Simulation summary

r2SCAN+rVV10//rev-vdW-DF2 predicts that MoO2I adsorbed on Mo(110) precovered with 10.7 O per nm² (1.12 nm² cell) (remark: the same calculation in rev-vdW-DF2 missed its lab check on clean surfaces; the layer rearranges into a higher form than its reference, and a lower one may exist; the layer has a lower arrangement that the search missed) has an adsorption energy ΔE_ads (exothermic negative) of -4.63 eV.